First-principles data

PBE gives neutral Snᵢ in triclinic SiSn in P1, #1 (24-atom cell) a computed E_LUMO − E_HOMO of 0.000 eV.
LDA gives CsCl-type ruthenium monoaluminide(110) surface (12.6 Å film) a N(E) within ~0.2 eV of E_F of 0.922 states/eV per atom.
LDA predicts that cubic tantalum(IV) carbide(110) surface in F4̄3m, #216 (8.4 Å film) has a vacuum work function of 4.41 eV. Experiment gives TaC (Fm-3m) a work function of 3.93 eV (298 K).
r²SCAN gives Mg_In in rhombohedral silver indium ditelluride in R3̄m, #166 (1 in 7) a unit cell dimension a of 4.254 Å, a c-axis lattice parameter of 20.69 Å, an average bond length at the dopant site (6 nearest neighbors) of 2.988 Å and a per-atom volume change ΔV/V_0 of -0.715 %.
PBEsol predicts that a (010) slab of O₄RuW (about 14 Å thick ({110} on the underlying tetragonal axes), with Se for the outermost O) has a N(E) within ~0.2 eV of E_F of 0.461 states/eV per atom.
optB88-vdW gives Cl substituting for S in Sn2SSe3 in P2/m (1 in 4) (remark: doubtful: it includes the strain energy of another functional's geometry) a substitution energy of -0.74 eV.
revPBE gives neutral V_Sn in zinc blende GeSn (32-atom cell) a N(E) within ~0.4 eV of E_F of 0.324 states/eV per atom.
PBE gives Ni_Ag in trigonal AgF₂Li in P3m1, #156 (1 in 9) (remark: doubtful: the moment doesn't fit the electron count, so bands are partly filled on this k-mesh) a computed max. energy gap near E_F of 0.507 eV and a computed E_LUMO − E_HOMO of 0.000 eV.